| formula | space group | case | functional | result | measured |
|---|---|---|---|---|---|
| 10H-silicon carbide | #156 | +1% uniaxial strain along [0001], other dimensions held | GLLB-SC | calculated bandgap 3.31 eV | unstrained SiC (6H, P63mc): band gap 3.03 eV (300 K) |
| SnZrHfS$_{6}$ | #8 | -1% biaxial strain in the (001) plane | r²SCAN+D3(BJ) | atomic volume 22.5 Å3/atom | - |